Calculated properties

CH₂OH adsorbate on Mo(110); rev-vdW-DF2; shortest bond from adsorbate C to surface Mo: 2.26 Å; shortest bond from adsorbate O to surface Mo: 2.24 Å; longest C-H bond length within the adsorbate: 1.13 Å; C-O bond length within the adsorbate: 1.50 Å; O-H bond length within the adsorbate: 0.98 Å
CHCHCC adsorbed on Mo/N-terminated β-Mo2N(001); rev-vdW-DF2; shortest bond from adsorbate C to surface Mo: 2.14 Å; longest C-C bond length within the adsorbate: 1.46 Å; C-H bond length within the adsorbate: 1.10 Å